{"compound": "CsCuZnTe2", "space_group": "Cmme", "method": "r2SCAN+rVV10", "formation energy [eV/atom]": -0.61}
{"compound": "Y3AlN", "space_group": "Cmcm", "method": "r2SCAN meta-GGA", "volume scaling exponent of the magnetic moment": -0.32, "incompressibility K [GPa]": 82.2}
{"compound": "Br5Rb2Ti", "space_group": "No. 47", "method": "r2SCAN+U+rVV10", "electron effective mass me* along the a direction [m₀]": 4.9, "electron effective mass me* along the b direction [m₀]": 18}
{"compound": "Cs2O6PbTe2", "space_group": "No. 166", "method": "r2SCAN meta-GGA", "in-plane electron effective mass m*ab [m₀]": 0.72, "conduction-band effective mass along c [m₀]": 0.83}
{"compound": "I6MoO18Rb2", "space_group": "No. 148", "method": "r2SCAN meta-GGA", "E above hull [meV/atom]": 57, "energy of cohesion [eV/atom]": 3.18, "ρ_calc [g/cm³]": 4.97, "E_form (SOC) [eV/atom]": -0.730}
{"compound": "B2F10HPr", "space_group": "No. 11", "method": "r2SCAN meta-GGA", "electron DOS effective mass [m₀]": 4.6, "effective conduction band density of states (300 K) [cm^-3]": 2.5e+20, "gap to the next-higher conduction band [eV]": 0.12, "hole mass [m₀]": 5.7, "density-of-states mass md* for holes [m₀]": 10, "effective DOS Nv (T = 300 K) [cm^-3]": 8e+20}
{"compound": "C7H7NO6Sr", "space_group": "No. 2", "method": "r2SCAN+rVV10 shifted to the HSE06 gap", "principal refractive index at 589 nm (14° from a)": 1.53, "real part of the refractive index at 589 nm with the electric field 43° off the b axis": 1.80, "refractive index at 589 nm at 42° to the c axis": 1.84}
{"compound": "F10LiPu4", "space_group": "No. 2", "method": "r2SCAN+U", "worst-axis ρ0λ [×10⁻¹⁶ Ω m²]": 132, "spin polarization of the current [%]": 100}